According to PBEsol, LaRh2Zn5 [Immm] has a lowest optical phonon at the zone centre (negative if imaginary) of 59.24 cm⁻¹.